Computed values

Calculations on a Zn atom (bonded to 4 O; to 5 O without the defect; 3.41 Å from the defect) at interstitial H (charge -1; as a hydroxyl; nearest metals Ga at 2.4 Å, Ga at 2.4 Å, Zn at 2.5 Å, In at 3.1 Å and In at 3.2 Å) in amorphous InGaZnO₄ quenched at 3 K/ps with HSE06 on r2SCAN geometries (remark: such values missed their lab check; a learned potential made the glass; metals trap two of the electrons, and in HSE06 such forms are almost never as stable as charge +1; includes a lasting rearrangement of the glass) yield a ⁶⁷Zn NQCC (C_Q) of 23.9 MHz. Calculations on B(Be) in alpha-BeO (chemical potentials referenced to the elemental phases) with r2SCAN with HSE06 band edges (remark: not checked against measurements) yield a formation energy ΔE_f with the Fermi level at the center of the bandgap of 2.45 eV and a lowest-formation-energy charge state at midgap of 1 e. With RPBE on r2SCAN+rVV10 geometries, we obtain for single Ru atom on freestanding pristine monolayer 1H-WSe₂ (remark: not checked against measurements; assumes that the spin changes freely) a through-plane migration barrier across the sheet from the landing site of 1.63 eV. Calculations on Hf-site Y in O-enriched Mo(110)/m-HfO₂(010)/Mo(110) (+5.6 O/nm²) (7-fold O-coordinated site in m-HfO₂, 3.0 Å from the electrode's outermost plane at interface 1, 9.4×10¹³ cm⁻²) with HSE06 (remark: one site in one model; includes another atom's leaving its site; another form of the defect shifts it differently; only its sign was checked against measurements) yield a change in the barrier to electrons at the gate electrode (positive when the effective work function goes up) of 0.04 eV. With r2SCAN-D4//ωB97X-D3(BJ), we obtain for the gas-phase ion-pair formation e⁻ + SiF3(OtBu) → SiF2(OtBu)⁺ + F⁻ + e⁻ (remark: not checked against measurements) a 0 K thermochemical limit for the reaction of 11.12 eV. With HSE06-D3(BJ) on r2SCAN+rVV10 geometries, we obtain for monolayer WSe₂ capped with one layer of H-MoSTe (inner S, central Mo, outer Te) in the AbA CbC arrangement (registry given bottom first, anions in caps, strained to a shared lattice constant a) (remark: not checked against measurements; sensitive to the layer spacing, which this method didn't relax) a relative energy with respect to AbA BaB stacking of 8.74 meV per unit cell. Calculations on the reaction Ti-O + H2 → Ti-H + H-O of one molecule with one Ti-O bond in amorphous TiO2 (at one 1.82 Å bond picked for a low product, with the attacked Ti bonded to 5 O, and the leaving O to 2 Ti at an angle of 146° to the bond) with r2SCAN+rVV10 (remark: a learned potential made the glass; other bonds change too) yield a zero-point energy correction to the pre-reaction complex energy (relative to the free gas and the empty glass) of 0.22 eV. With LDA, we obtain for Hf₀.₅Zr₀.₅O₂:Y (6.25 cat%) in the monoclinic P21/c phase with compensating V_O on 1.56% of sites (epitaxially strained to the (001) plane of the polar phase at 0% biaxial strain, in its own lowest-energy orientation, single Hf₁₅Zr₁₅Y₂O₆₃ SQS) (remark: not checked against measurements) an ε_r^S (static, mean) of 17.9, a clamped out-of-plane static dielectric constant with the long axis normal to the film and the 2-fold axis in-plane of 15.3, a one third of the trace of the optical dielectric tensor of 5.06, a lowest principal low-frequency permittivity at constant strain, electronic plus ionic of 15.1, a middle principal static relative permittivity at fixed strain of 19.0 and an ε_max^S (static, largest principal value) of 19.8.